Calculated properties

* Ti2NiAl3, (10-10)-oriented slab, roughly 9 angstroms thick, using the ordered phase's crystallographic axes, outermost aluminum atoms replaced by copper: HSE12 magnetization M 0.56 μB per atom
* cubic TiMn2Sb in Fm-3m: DFT (r2SCAN) (remark: doubtful) magnetization M 1.27 μB per atom
* trigonal TlCrOsO6(11-20) in P312, 7.6 Å thin film: hybrid DFT (HSE06) magnetization M 0.11 μB per atom
* MnNiF6 in R-3, (11-20) surface, 7.4 Å film: DFT-PBEsol magnetization M 0.65 μB per atom
* tetragonal Fe6Co(101) in I4/mmm, 8.3 Å thin film: BEEF-vdW magnetization M 2.50 μB per atom
* orthorhombic Co2Pd2Ni3 in Imm2: r²SCAN+rVV10 magnetization M 0.99 μB per atom
* tetragonal Cs2InCrI5Cl in I4mm: HISS (remark: not the ground state) magnetization M 0.30 μB per atom
* MgY2Se3, (001)-oriented slab, roughly 9 angstroms thick, using the ordered phase's crystallographic axes, outermost yttrium atoms replaced by dysprosium: DFT-PBEsol magnetization M 1.46 μB per atom
* hexagonal DyCuSi in P63/mmc: SCAN+rVV10 magnetization M 1.66 μB per atom
* tetragonal Fe4Al3Si(110) in P4/mmm, 7.9 Å thin film: DFT-PBEsol magnetization M 0.54 μB per atom
* Ru2Co2NiAl5, (11-20)-oriented slab, roughly 8 angstroms thick, using the ordered phase's crystallographic axes, outermost aluminum atoms replaced by copper: DFT-PBEsol magnetization M 0.16 μB per atom
* Zr3Cr2N5 in C2/m, (100) surface, 8.8 Å film: hybrid DFT (HSE06) magnetization M 0.67 μB per atom
* MnRhP in Pnma, (001) surface, 7.0 Å film: DFT-PBEsol magnetization M 1.08 μB per atom
* tetragonal Hf2MnRh(110) in P4/mmm, 6.7 Å thin film: optB88-vdW magnetization M 0.31 μB per atom
* Pt5Ni, (010)-oriented slab, with a thickness of about 12 Å: DFT (r2SCAN) magnetization M 0.34 μB per atom
* PtNiCu3 in Imm2, (010) surface, 5.3 Å film: DFT-PBEsol magnetization M 0.10 μB per atom